Calculated properties

Compound; System; Method; Lattice thermal conductivity (κxx + κyy + κzz)/3 at 300 K (r2SCAN, BTE) [W/(m K)]; Lowest directional κL at 300 K (r2SCAN, phonon BTE) [W/(m K)]; max/min LTC anisotropy at 300 K (DFT-r2SCAN + BTE); r2SCAN average phonon linewidth-to-frequency ratio at 300 K [%]; Coherence fraction κC/(κP + κC) at 300 K from r2SCAN BTE calculations [%]
kesterite-type Cu2SiTe4Zn; temperature: 300; Boltzmann equation in r2SCAN; 7.86; 7.81; 1.01; 1.2; 1.03